Computed values

According to v2-sregTM, Na2Sc2As2O in I4/mmm (+3.6% [001] uniaxial strain, lateral dimensions fixed) has a DOS within ~0.2 eV of EF of 0.080 states/eV per atom.